Q: What does DFT (r2SCAN) give for tetragonal indium gallium nitride In3GaN4 (I-42m, no. 121)?
A: The r2SCAN-calculated ε_inf is 8.91.